r2SCAN run on hexagonal Y5Ge3 (P63/mcm) finished: plasma energy ħω_p along a = 1.6 eV, ħω_p,c = 1.8 eV
r2SCAN run on YZr4N4 (I4/m) finished: unscreened plasma frequency = 4.1 eV, rms Fermi velocity = 0.53 ×10⁶ m/s, electron–phonon coupling-weighted log-average phonon energy ħω_log = 33 meV, root-mean-square phonon energy ħω_2 weighted by electron–phonon coupling = 41 meV, electron-phonon coupling constant λ times mean square phonon energy = 930 meV², λ-weighted median phonon energy = 28 meV
r2SCAN run on hexagonal SrCo2Al9 (P6/mmm) finished: unscreened plasma frequency = 3.3 eV, rms Fermi velocity = 0.75 ×10⁶ m/s, N(EF) for both spins = 0.13 per eV per atom, dimensionless electron–phonon coupling (EPC) strength λ = 0.12, transport electron-phonon coupling constant = 0.13, phonon energy ħω where cumulative λtr(ω) reaches λtr/2 = 28 meV
r2SCAN run on orthorhombic CaRhIn (Pnma) finished: plasma energy ħω_p along a = 4.0 eV, Drude plasma frequency along b = 4.8 eV, ħω_p,c = 4.2 eV
r2SCAN run on η-MgZn2 (P63/mmc) finished: unscreened plasma frequency = 5.3 eV, rms Fermi velocity = 0.86 ×10⁶ m/s, electron–phonon coupling-weighted log-average phonon energy ħω_log = 15 meV, root-mean-square phonon energy ħω_2 weighted by electron–phonon coupling = 19 meV, electron-phonon coupling constant λ times mean square phonon energy = 110 meV², λ-weighted median phonon energy = 16 meV
r2SCAN run on hexagonal Ti2P (P-62m) finished: unscreened plasma frequency = 2.3 eV, rms Fermi velocity = 0.20 ×10⁶ m/s, electron–phonon coupling-weighted log-average phonon energy ħω_log = 24 meV, root-mean-square phonon energy ħω_2 weighted by electron–phonon coupling = 27 meV, electron-phonon coupling constant λ times mean square phonon energy = 480 meV², λ-weighted median phonon energy = 23 meV
r2SCAN run on tetragonal Nb3S2 (I4/mmm) finished: unscreened plasma frequency = 4.2 eV, rms Fermi velocity = 0.55 ×10⁶ m/s, N(EF) for both spins = 0.40 per eV per atom, dimensionless electron–phonon coupling (EPC) strength λ = 0.51, transport electron-phonon coupling constant = 0.60, phonon energy ħω where cumulative λtr(ω) reaches λtr/2 = 20 meV
PBEsol run on CrCoGe (P63/mmc) finished: Drude plasma frequency for carriers of each spin separately = 2.8 eV, per-spin electronic density of states D(EF) = 0.48 per eV per atom, electron–phonon coupling constant λ for each spin channel = 0.84, λtr (each spin) = 0.74
r2SCAN run on tetragonal MgTiRh (P4/nmm) finished: unscreened plasma frequency = 3.3 eV, rms Fermi velocity = 0.36 ×10⁶ m/s, electron–phonon coupling-weighted log-average phonon energy ħω_log = 23 meV, root-mean-square phonon energy ħω_2 weighted by electron–phonon coupling = 26 meV, electron-phonon coupling constant λ times mean square phonon energy = 190 meV², λ-weighted median phonon energy = 27 meV
PBEsol run on Ba2LuIrO6 (Fm-3m) finished: plasma frequency of the minority-spin carriers = 2.0 eV, minority-spin density of states at the Fermi level = 0.31 per eV per atom, electron-phonon mass enhancement parameter λ of minority-spin carriers = 0.28, minority-spin transport electron-phonon coupling constant = 0.31
r2SCAN run on hexagonal Pt2Sn3 (P63/mmc) finished: unscreened plasma frequency = 5.7 eV, rms Fermi velocity = 0.94 ×10⁶ m/s, N(EF) for both spins = 0.30 per eV per atom, dimensionless electron–phonon coupling (EPC) strength λ = 0.42, transport electron-phonon coupling constant = 0.41, phonon energy ħω where cumulative λtr(ω) reaches λtr/2 = 8.7 meV
r2SCAN run on B2 PdIn finished: unscreened plasma frequency = 8.0 eV, rms Fermi velocity = 1.18 ×10⁶ m/s, N(EF) for both spins = 0.31 per eV per atom, dimensionless electron–phonon coupling (EPC) strength λ = 0.49, transport electron-phonon coupling constant = 0.61, phonon energy ħω where cumulative λtr(ω) reaches λtr/2 = 7.8 meV